1. KAuS3 [C2/c]: RPA@r2SCAN E_form -0.6 eV/atom
2. CaAlInO₄ [P2₁/m, No. 11]: LDA E_form -2.7 eV/atom
3. Nb₅Ru [P4/mmm, No. 123]: r²SCAN E_form -0.2 eV/atom
4. Cs₃RbPd₂TeSe₃ [P1, No. 1]: LDA (remark: doubtful: it includes the strain energy of another functional's geometry) E_form -0.9 eV/atom
5. vacancy-ordered double perovskite rubidium hexachlorotitanate [Fm3̄m, No. 225]: LDA (remark: doubtful: it includes the strain energy of another functional's geometry) E_form -2.0 eV/atom [lab value: formation enthalpy = -1767 kJ/mol, or -2.035 eV/atom]
6. VRu [P4/mmm]: LDA E_form -0.2 eV/atom
7. BeZnS₂ [P4̄m2, No. 115]: PET-OMat-S (machine-learned potential) E_form -0.9 eV/atom
8. TiAlMoNi [Cmm2, No. 35]: AM05 E_form -0.3 eV/atom
9. CsGeO₆I [P312, No. 149]: PBEsol+D3(BJ) E_form -1.3 eV/atom
10. RbTaSe₂ [P6̄m2, No. 187]: RPA@r2SCAN E_form -1.0 eV/atom
11. Ge₄SSe₂Te [P2/m, No. 10]: r²SCAN E_form -0.1 eV/atom
12. NaAgTe [P6₃/mmc, No. 194]: SevenNet-l3i5 (machine-learned potential) E_form -0.5 eV/atom